{"formula": "MgZnSeS", "sg": "P1", "xc": "HSE06", "calculated band-gap energy [eV]": 2.9}
{"formula": "BaSr5O2S4", "sg": "Cm", "xc": "GW (G₀W₀@r²SCAN)", "calculated band-gap energy [eV]": 4.0}
{"formula": "HfVCS", "sg": "P-6m2", "case": "on the lattice of HfNbCS", "xc": "HISS", "calculated band-gap energy [eV]": 0.0}
{"formula": "ZrRh", "sg": "Pnma", "case": "on the lattice of ZrAl", "xc": "LDA", "calculated band-gap energy [eV]": 0.0, "experiment": "unstrained ZrRh (phase not stated): band gap 0 eV (a metal, no gap)"}
{"formula": "RbPtH2", "sg": "Cmcm", "xc": "HSEsol", "calculated band-gap energy [eV]": 0.0}
{"formula": "RbNaCd2P2", "sg": "P4mm", "xc": "r²SCAN+D4", "calculated band-gap energy [eV]": 0.6}
{"formula": "V2RuNiSn2", "sg": "I-42d", "xc": "HSE06", "calculated band-gap energy [eV]": 0.7}
{"formula": "RbTe", "sg": "Pbam", "xc": "HSE06", "calculated band-gap energy [eV]": 1.6}
{"formula": "Pt6CdAg3", "sg": "Pm", "xc": "HSE12s", "calculated band-gap energy [eV]": 0.0}
{"formula": "TeSbBr", "sg": "P3m1", "case": "on the lattice of TeAsBr", "xc": "r²SCAN+D4", "calculated band-gap energy [eV]": 0.5}
{"formula": "Ba2LaTaO6", "sg": "C2/m", "case": "at p = 5 GPa", "xc": "ωB97X", "calculated band-gap energy [eV]": 10.3}
{"formula": "CsRbCaCl2Br2", "sg": "I4mm", "xc": "LDA", "calculated band-gap energy [eV]": 4.2}